## isolated slab with 6 metal-atom layers built from bulk ferroelectric Pca21 HfO$_2$ in the (001) orientation, polar axis c, with 2 HF taken up on each face per 26 Å² cell, faces named by its polarization as cut
PBEsol on r²SCAN+rVV10 geometries results
remark: not checked against measurements; the film left that phase as it relaxed, and what it became depends on the search; rough, as the bare film leaves this phase
integral adsorption energy per HF, starting from the uncovered film (negative for exothermic uptake): -2.034 eV

## isolated slab with 8 metal-atom layers built from bulk ferroelectric Pca21 ZrO$_2$ in the (101) orientation, polar axis c, with 1 H2O taken up on each face per 37 Å² cell
LDA on r²SCAN+rVV10 geometries results
remark: the same calculation in r2SCAN+rVV10 missed its lab check; includes the effect of the field from its faces' net charge; it may have no barrier to the lower form; only metastable
integral adsorption energy per H$_2$O, starting from the uncovered film (negative for exothermic uptake): -2.138 eV

## isolated slab with 8 metal-atom layers built from bulk ferroelectric Pca21 Hf$_{0.5}$Zr$_{0.5}$O$_2$ in the (011) orientation, polar axis c, Hf and Zr in alternate planes, with 1 HCl taken up on each face per 37 Å² cell
r²SCAN+rVV10 results
remark: not checked against measurements; includes the effect of the field from its faces' net charge; it may have no barrier to the lower form; rough, as the bare film leaves this phase; only metastable
integral adsorption energy per HCl, starting from the uncovered film (negative for exothermic uptake): -1.470 eV